First-principles data

When the aqueous oxidation of the Ge-Ge bond of GeH2(GeH3)-GeH3 (a cluster model of germanium) by Br2 (3 further explicit waters, etchant at 1 mol/L, one-step oxidation) is calculated with ωB97M-V/SMD//B3LYP-D4 (remark: this method missed its lab check), the electronic energy of the pre-reaction complex with respect to the separated reactants is -1.3 kJ mol⁻¹, the electronic energy of the transition state relative to the separated reactants (2 Ge-Br bonds form, Ge-Ge breaks and Br-Br breaks) is 48.3 kJ/mol and the electronic energy of the exit-channel complex relative to the separated-reactant asymptote is -263.3 kJ mol⁻¹.
We ran PBEsol on Ta at the (114)[1-10] Σ9 STGB of fcc Cu (0.92 solute atoms per nm²) (remark: the same calculation in r2SCAN missed its lab check; a lower structure may exist) and found that its E_seg at the most stable site (reference: most stable site in bulk Cu, negative = bound) is -0.60 eV.
When the reaction Si-O + H2 → Si-H + H-O of one molecule with one Si-O bond in amorphous La2Si2O7 (at one 1.63 Å bond picked as typical, with the attacked Si bonded to 4 O, and the leaving O to 1 Si and 2 La at angles of 103° and 134° to the bond, at the transition state) is calculated with r2SCAN+rVV10 (remark: a learned potential made the glass; other bonds change too; the highest of 2 saddles), the net Bader charge of the silicon atom under attack is 3.19 e, the atoms-in-molecules (AIM) net charge of the leaving oxygen is -1.46 e, the q_Bader(attacking H of the molecule) is -0.57 e and the partial charge (Bader) on the transferred H is 0.55 e.
We ran r2SCAN+rVV10//rev-vdW-DF2 on CH3CCHC(CH2)O on the (101) face of Al/Cu-terminated θ-CuAl2 (remark: the same calculation in rev-vdW-DF2 missed its lab check) and found that its ΔE_form with CH4, H2O and H2 gases as the energy reference is 5.05 eV.